DFT results

At the rev-vdW-DF2//r2SCAN+rVV10 level, the etch step (*O)3Si(OH) + HF(g) → (*O)2SiF(OH) + *OH (HF breaking the Si-O back bond) on α-quartz SiO2(10-10) with 7.6 vicinal silanols per nm² (1.31 nm² cell) (remark: not checked against measurements) shows an adsorption energy of the pre-reaction complex (negative if exothermic) of -0.63 eV.
At the HSE06-D3(BJ)//r2SCAN+rVV10 level, the reaction Si3H8(g) → SiH(SiH3)2* + H* (dissociative adsorption; SiH(SiH3)2 goes to the Si adatom and H to the Si rest atom) at an adatom and the nearest rest atom (bare Si and bare Si) on clean Si(111) (2×2) reconstructed with adatoms (1.54 nm² supercell) (remark: not checked against measurements) shows an energy of adsorption of the unreacted species (exothermic taken as negative) of -0.63 eV and a ΔE_rxn (separated reactants → product) of -2.48 eV.